DFT results

We ran r2SCAN+rVV10 with HSE06 band edges on a KMgF3(100)/hexagonal CuAlO2(10-10) stack and found that its VBM of KMgF3 relative to CuAlO2 is -4.51 eV and its CBM of KMgF3 relative to CuAlO2 is 1.79 eV.
We ran r2SCAN+rVV10 with HSE06 band edges on an AlPO4(0001)/trigonal SiO2(10-10) stack, fit 2 and found that its VBM of AlPO4 relative to SiO2 is 0.772 eV and its CBM of AlPO4 relative to SiO2 is 0.749 eV.
We ran r2SCAN+rVV10 with HSE06 band edges on a CaTe(100)/PbTe(100) stack and found that its VBM of CaTe relative to PbTe is -0.315 eV and its CBM of CaTe relative to PbTe is 1.32 eV.
We ran r2SCAN+rVV10 with HSE06 band edges on I4/mmm Sr2ZnN2(110) on P-3m1 CaZn2P2(0001) and found that its VBM of Sr2ZnN2 relative to CaZn2P2 is -1.24 eV and its CBM of Sr2ZnN2 relative to CaZn2P2 is -1.12 eV.